DFT results

We ran hybrid DFT (HSE06) on CsNi3ScHf2Te6 (#157) (temperature: 300) and found that its lattice thermal conductivity along the most conductive direction at room temperature from the Boltzmann transport equation with HSE06 is 1.93 W/m·K, its average isotopically pure lattice thermal conductivity at room temperature (BTE, HSE06) is 1.36 W/m·K, its HSE06-BTE ratio of four-phonon to total scattering for heat-conducting modes at room temperature is 10.0 %, its κ-weighted median phonon MFP (HSE06, BTE, 300 K) is 18.9 nm, its lattice contribution to the a-axis thermal conductivity at room temperature (HSE06 + BTE) is 1.93 W/m·K and its b-axis lattice thermal conductivity at room temperature (HSE06, phonon BTE) is 1.93 W/m·K.

We ran hybrid DFT (HSE06) on FePt2TaO8 (#71) (temperature: 300) (remark: without scattering by spins, k-mesh untested) and found that its lattice thermal conductivity along the most conductive direction at room temperature from the Boltzmann transport equation with HSE06 is 38.70 W/m·K, its average isotopically pure lattice thermal conductivity at room temperature (BTE, HSE06) is 26.62 W/m·K, its lattice contribution to the a-axis thermal conductivity at room temperature (HSE06 + BTE) is 20.02 W/m·K, its b-axis lattice thermal conductivity at room temperature (HSE06, phonon BTE) is 20.81 W/m·K and its lattice thermal conductivity along the c axis at room temperature (BTE, HSE06) is 38.70 W/m·K.

When Cs2W3Mo3Se6 (#174) (temperature: 300) is calculated with hybrid DFT (HSE06), the lattice thermal conductivity along the most conductive direction at room temperature from the Boltzmann transport equation with HSE06 is 6.19 W/m·K, the average isotopically pure lattice thermal conductivity at room temperature (BTE, HSE06) is 2.44 W/m·K, the HSE06-BTE ratio of four-phonon to total scattering for heat-conducting modes at room temperature is 16.9 %, the κ-weighted median phonon MFP (HSE06, BTE, 300 K) is 19.9 nm, the lattice contribution to the a-axis thermal conductivity at room temperature (HSE06 + BTE) is 0.39 W/m·K and the b-axis lattice thermal conductivity at room temperature (HSE06, phonon BTE) is 0.39 W/m·K.

When HfSnO4 (#13) (temperature: 300, grain: 20) is calculated with hybrid DFT (HSE06), the lattice thermal conductivity along the most conductive direction at room temperature from the Boltzmann transport equation with HSE06 is 18.76 W/m·K, the average isotopically pure lattice thermal conductivity at room temperature (BTE, HSE06) is 16.58 W/m·K, the HSE06-BTE ratio of four-phonon to total scattering for heat-conducting modes at room temperature is 2.6 %, the κ-weighted median phonon MFP (HSE06, BTE, 300 K) is 82.1 nm, the lattice contribution to the a-axis thermal conductivity at room temperature (HSE06 + BTE) is 17.24 W/m·K and the b-axis lattice thermal conductivity at room temperature (HSE06, phonon BTE) is 13.37 W/m·K.

We ran hybrid DFT (HSE06) on Al2Ti2GeO9 (#15) (temperature: 300) and found that its lattice thermal conductivity along the most conductive direction at room temperature from the Boltzmann transport equation with HSE06 is 7.30 W/m·K, its average isotopically pure lattice thermal conductivity at room temperature (BTE, HSE06) is 6.85 W/m·K, its HSE06-BTE ratio of four-phonon to total scattering for heat-conducting modes at room temperature is 5.2 %, its κ-weighted median phonon MFP (HSE06, BTE, 300 K) is 39.4 nm, its lattice contribution to the a-axis thermal conductivity at room temperature (HSE06 + BTE) is 7.07 W/m·K and its b-axis lattice thermal conductivity at room temperature (HSE06, phonon BTE) is 6.52 W/m·K.

We ran hybrid DFT (HSE06) on ZrSn3O8 (#47) (temperature: 300) and found that its lattice thermal conductivity along the most conductive direction at room temperature from the Boltzmann transport equation with HSE06 is 44.51 W/m·K, its average isotopically pure lattice thermal conductivity at room temperature (BTE, HSE06) is 34.55 W/m·K, its HSE06-BTE ratio of four-phonon to total scattering for heat-conducting modes at room temperature is 4.0 %, its κ-weighted median phonon MFP (HSE06, BTE, 300 K) is 69.5 nm, its lattice contribution to the a-axis thermal conductivity at room temperature (HSE06 + BTE) is 28.04 W/m·K and its b-axis lattice thermal conductivity at room temperature (HSE06, phonon BTE) is 27.27 W/m·K.

When GePS (#62) (temperature: 300) is calculated with hybrid DFT (HSE06), the lattice thermal conductivity along the most conductive direction at room temperature from the Boltzmann transport equation with HSE06 is 24.57 W/m·K, the average isotopically pure lattice thermal conductivity at room temperature (BTE, HSE06) is 11.89 W/m·K, the HSE06-BTE ratio of four-phonon to total scattering for heat-conducting modes at room temperature is 9.4 %, the κ-weighted median phonon MFP (HSE06, BTE, 300 K) is 56.2 nm, the lattice contribution to the a-axis thermal conductivity at room temperature (HSE06 + BTE) is 2.84 W/m·K and the b-axis lattice thermal conductivity at room temperature (HSE06, phonon BTE) is 24.57 W/m·K.

We ran hybrid DFT (HSE06) on BeCr2S4 (#227) (temperature: 300) (remark: without scattering by spins) and found that its lattice thermal conductivity along the most conductive direction at room temperature from the Boltzmann transport equation with HSE06 is 38.18 W/m·K, its average isotopically pure lattice thermal conductivity at room temperature (BTE, HSE06) is 39.60 W/m·K, its lattice contribution to the a-axis thermal conductivity at room temperature (HSE06 + BTE) is 38.18 W/m·K, its b-axis lattice thermal conductivity at room temperature (HSE06, phonon BTE) is 38.18 W/m·K and its lattice thermal conductivity along the c axis at room temperature (BTE, HSE06) is 38.18 W/m·K.

We ran hybrid DFT (HSE06) on CaAlTiN3 (#9) (temperature: 300) and found that its lattice thermal conductivity along the most conductive direction at room temperature from the Boltzmann transport equation with HSE06 is 18.26 W/m·K, its average isotopically pure lattice thermal conductivity at room temperature (BTE, HSE06) is 16.47 W/m·K, its HSE06-BTE ratio of four-phonon to total scattering for heat-conducting modes at room temperature is 3.4 %, its κ-weighted median phonon MFP (HSE06, BTE, 300 K) is 91.6 nm, its lattice contribution to the a-axis thermal conductivity at room temperature (HSE06 + BTE) is 15.41 W/m·K and its b-axis lattice thermal conductivity at room temperature (HSE06, phonon BTE) is 15.41 W/m·K.

We ran hybrid DFT (HSE06) on Li5Cu4V3S12 (#16) (temperature: 300) and found that its lattice thermal conductivity along the most conductive direction at room temperature from the Boltzmann transport equation with HSE06 is 6.51 W/m·K, its average isotopically pure lattice thermal conductivity at room temperature (BTE, HSE06) is 3.79 W/m·K, its HSE06-BTE ratio of four-phonon to total scattering for heat-conducting modes at room temperature is 18.2 %, its κ-weighted median phonon MFP (HSE06, BTE, 300 K) is 46.7 nm, its lattice contribution to the a-axis thermal conductivity at room temperature (HSE06 + BTE) is 1.98 W/m·K and its b-axis lattice thermal conductivity at room temperature (HSE06, phonon BTE) is 2.78 W/m·K.

We ran hybrid DFT (HSE06) on MgGa2GeN4 (#121) (temperature: 300) and found that its lattice thermal conductivity along the most conductive direction at room temperature from the Boltzmann transport equation with HSE06 is 93.93 W/m·K, its average isotopically pure lattice thermal conductivity at room temperature (BTE, HSE06) is 101.02 W/m·K, its HSE06-BTE ratio of four-phonon to total scattering for heat-conducting modes at room temperature is 2.2 %, its κ-weighted median phonon MFP (HSE06, BTE, 300 K) is 317.1 nm, its lattice contribution to the a-axis thermal conductivity at room temperature (HSE06 + BTE) is 92.41 W/m·K and its b-axis lattice thermal conductivity at room temperature (HSE06, phonon BTE) is 92.41 W/m·K.

We ran hybrid DFT (HSE06) on IrSbTe (#198) (temperature: 300, grain: 50) and found that its lattice thermal conductivity along the most conductive direction at room temperature from the Boltzmann transport equation with HSE06 is 22.46 W/m·K, its average isotopically pure lattice thermal conductivity at room temperature (BTE, HSE06) is 23.46 W/m·K, its HSE06-BTE ratio of four-phonon to total scattering for heat-conducting modes at room temperature is 3.4 %, its κ-weighted median phonon MFP (HSE06, BTE, 300 K) is 91.9 nm, its lattice contribution to the a-axis thermal conductivity at room temperature (HSE06 + BTE) is 22.46 W/m·K and its b-axis lattice thermal conductivity at room temperature (HSE06, phonon BTE) is 22.46 W/m·K.

We ran hybrid DFT (HSE06) on double perovskite Ba2MgTeO6 and found that its lattice thermal conductivity along the most conductive direction at room temperature from the Boltzmann transport equation with HSE06 is 6.67 W/m·K.

We ran hybrid DFT (HSE06) on Cs3KHf2O6 (#11) and found that its lattice thermal conductivity along the most conductive direction at room temperature from the Boltzmann transport equation with HSE06 is 1.44 W/m·K.

When CaV4O11 (Cmcm) (temperature: 300) is calculated with hybrid DFT (HSE06), the lattice thermal conductivity along the most conductive direction at room temperature from the Boltzmann transport equation with HSE06 is 3.47 W/m·K, the average isotopically pure lattice thermal conductivity at room temperature (BTE, HSE06) is 1.95 W/m·K, the HSE06-BTE ratio of four-phonon to total scattering for heat-conducting modes at room temperature is 34.0 %, the κ-weighted median phonon MFP (HSE06, BTE, 300 K) is 2.7 nm, the lattice contribution to the a-axis thermal conductivity at room temperature (HSE06 + BTE) is 3.47 W/m·K and the b-axis lattice thermal conductivity at room temperature (HSE06, phonon BTE) is 0.77 W/m·K.

We ran hybrid DFT (HSE06) on KCaCrO4F (#14) (temperature: 300) and found that its lattice thermal conductivity along the most conductive direction at room temperature from the Boltzmann transport equation with HSE06 is 1.00 W/m·K, its average isotopically pure lattice thermal conductivity at room temperature (BTE, HSE06) is 0.84 W/m·K, its HSE06-BTE ratio of four-phonon to total scattering for heat-conducting modes at room temperature is 31.0 %, its κ-weighted median phonon MFP (HSE06, BTE, 300 K) is 6.2 nm, its lattice contribution to the a-axis thermal conductivity at room temperature (HSE06 + BTE) is 0.67 W/m·K and its b-axis lattice thermal conductivity at room temperature (HSE06, phonon BTE) is 0.87 W/m·K.

When ScIn(PO4)2 (#119) (temperature: 300) is calculated with hybrid DFT (HSE06), the lattice thermal conductivity along the most conductive direction at room temperature from the Boltzmann transport equation with HSE06 is 9.03 W/m·K, the average isotopically pure lattice thermal conductivity at room temperature (BTE, HSE06) is 7.77 W/m·K, the HSE06-BTE ratio of four-phonon to total scattering for heat-conducting modes at room temperature is 6.1 %, the κ-weighted median phonon MFP (HSE06, BTE, 300 K) is 22.0 nm, the lattice contribution to the a-axis thermal conductivity at room temperature (HSE06 + BTE) is 7.11 W/m·K and the b-axis lattice thermal conductivity at room temperature (HSE06, phonon BTE) is 7.11 W/m·K.

We ran hybrid DFT (HSE06) on FePt2SbO8 (#71) (temperature: 300) (remark: without scattering by spins) and found that its lattice thermal conductivity along the most conductive direction at room temperature from the Boltzmann transport equation with HSE06 is 64.36 W/m·K, its average isotopically pure lattice thermal conductivity at room temperature (BTE, HSE06) is 45.60 W/m·K, its lattice contribution to the a-axis thermal conductivity at room temperature (HSE06 + BTE) is 31.41 W/m·K, its b-axis lattice thermal conductivity at room temperature (HSE06, phonon BTE) is 39.79 W/m·K and its lattice thermal conductivity along the c axis at room temperature (BTE, HSE06) is 64.36 W/m·K.

We ran hybrid DFT (HSE06) on Bi2Ti4O11 (C2/c) (temperature: 300) and found that its lattice thermal conductivity along the most conductive direction at room temperature from the Boltzmann transport equation with HSE06 is 3.26 W/m·K, its average isotopically pure lattice thermal conductivity at room temperature (BTE, HSE06) is 2.75 W/m·K, its HSE06-BTE ratio of four-phonon to total scattering for heat-conducting modes at room temperature is 7.9 %, its κ-weighted median phonon MFP (HSE06, BTE, 300 K) is 6.7 nm, its lattice contribution to the a-axis thermal conductivity at room temperature (HSE06 + BTE) is 2.62 W/m·K and its b-axis lattice thermal conductivity at room temperature (HSE06, phonon BTE) is 3.26 W/m·K.

We ran hybrid DFT (HSE06) on Sr3Ga2P4 (#15) and found that its lattice thermal conductivity along the most conductive direction at room temperature from the Boltzmann transport equation with HSE06 is 2.44 W/m·K.

When chalcopyrite CuBS2 (temperature: 300) is calculated with hybrid DFT (HSE06), the lattice thermal conductivity along the most conductive direction at room temperature from the Boltzmann transport equation with HSE06 is 11.96 W/m·K, the average isotopically pure lattice thermal conductivity at room temperature (BTE, HSE06) is 10.94 W/m·K, the HSE06-BTE ratio of four-phonon to total scattering for heat-conducting modes at room temperature is 9.3 %, the κ-weighted median phonon MFP (HSE06, BTE, 300 K) is 217.2 nm, the lattice contribution to the a-axis thermal conductivity at room temperature (HSE06 + BTE) is 10.19 W/m·K and the b-axis lattice thermal conductivity at room temperature (HSE06, phonon BTE) is 10.19 W/m·K.

When schiavinatoite (NbBO4) (temperature: 300) is calculated with hybrid DFT (HSE06), the lattice thermal conductivity along the most conductive direction at room temperature from the Boltzmann transport equation with HSE06 is 49.45 W/m·K, the average isotopically pure lattice thermal conductivity at room temperature (BTE, HSE06) is 40.69 W/m·K, the HSE06-BTE ratio of four-phonon to total scattering for heat-conducting modes at room temperature is 2.5 %, the κ-weighted median phonon MFP (HSE06, BTE, 300 K) is 109.5 nm, the lattice contribution to the a-axis thermal conductivity at room temperature (HSE06 + BTE) is 36.02 W/m·K and the b-axis lattice thermal conductivity at room temperature (HSE06, phonon BTE) is 36.02 W/m·K.

In experiments on CuAlO2 (delafossite, R-3m), the thermal conductivity is 3.5 W/(m K) (298 K). When 2H-CuAlO2 (#194) (temperature: 300) is calculated with hybrid DFT (HSE06), the lattice thermal conductivity along the most conductive direction at room temperature from the Boltzmann transport equation with HSE06 is 80.97 W/m·K, the average isotopically pure lattice thermal conductivity at room temperature (BTE, HSE06) is 62.59 W/m·K, the HSE06-BTE ratio of four-phonon to total scattering for heat-conducting modes at room temperature is 6.0 %, the κ-weighted median phonon MFP (HSE06, BTE, 300 K) is 76.1 nm, the lattice contribution to the a-axis thermal conductivity at room temperature (HSE06 + BTE) is 51.44 W/m·K and the b-axis lattice thermal conductivity at room temperature (HSE06, phonon BTE) is 51.44 W/m·K.

When AgCdVO4 (Pnma) is calculated with hybrid DFT (HSE06), the lattice thermal conductivity along the most conductive direction at room temperature from the Boltzmann transport equation with HSE06 is 1.34 W/m·K.